Crystal; Space group; Method; Remark; Magnetic moment [μB/atom]
PaPt3; Pm-3m; DFT (PBE); -; 0.20
CsHgGaSn intermetallic; Pnma; r2SCAN meta-GGA; -; 0.00
BaSr2F6; P-3m1; PBE0; -; 0.00
skutterudite RhSb3; -; r²SCAN+rVV10; -; 0.00
titanium manganese cobalt silicide (TiMnCo4Si2); R-3m; r2SCAN meta-GGA; -; 0.88
PmMgAg2 intermetallic; Fm-3m; r2SCAN meta-GGA; 4f moments left out; 0.00
Mg2Ti3NbSn2 intermetallic; Pmm2; r2SCAN meta-GGA; -; 0.06
lanthanum scandium selenide (LaScSe3); Cmcm; r²SCANh; -; 0.00
CsAs2F7; P2/c; DFT (PBEsol); -; 0.00
iron fluoride (FeF4); Fdd2; r²SCAN+U; -; 0.00
BaFeSiO4; Pm; r²SCAN+U; -; 0.00
TiTeSe; P3m1; r²SCAN+D4; -; 0.00